Simulation summary

Q: What does r2SCAN give for bismuth at the asymmetric Σ9 (111)/(1̄1̄5)[11̄0] tilt boundary in face-centered cubic copper (replacing Cu at the most compressed boundary site, coverage of one solute atom per 1.00 nm²) (remark: this method missed its lab check)?
A: The solute segregation energy, referenced to a substitutional site in bulk Cu (negative values favour segregation) is 0.24 eV.

Task: estimate the PBEsol result for Fe at the coincidence interface of Cu(111) with bcc Ta(110) (area per solute 0.78 nm², surface cell ratio 14:10, relative rotation 10.2°, residual Ta strain 3.1% / -2.7%) (remark: not checked against measurements; an idealized interface, with no sites tried inside the Ta).
Answer: solute segregation energy to the lowest-energy site from a substitutional site in bulk Cu (negative if bound) -0.41 eV

Task: estimate the r2SCAN result for Hf at the coincidence interface of Cu(111) with Al-terminated α-Al2O3(0001) (substituting on the most compressed Cu site, one solute atom per 0.72 nm², matched at 13:4 surface cells, rotated by 13.9°, Al2O3 strained by -4.2% and -4.2%) (remark: not checked against measurements; an idealized interface, with no sites tried inside the Al2O3; the cell's two interfaces act on each other across the thin layer).
Answer: solute segregation energy, referenced to a substitutional site in bulk Cu (negative values favour segregation) -2.04 eV

Task: estimate the r2SCAN result for P at the coincidence interface of Cu(111) with Al-terminated wurtzite AlN(0001) (substituting for Cu 1.3 Å from the interface plane, one solute atom per 0.72 nm², matched at 13:9 surface cells, rotated by 13.9°, AlN strained by -2.2% and -2.2%) (remark: not checked against measurements; an idealized interface, with no sites tried inside the AlN).
Answer: solute segregation energy, referenced to a substitutional site in bulk Cu (negative values favour segregation) -0.89 eV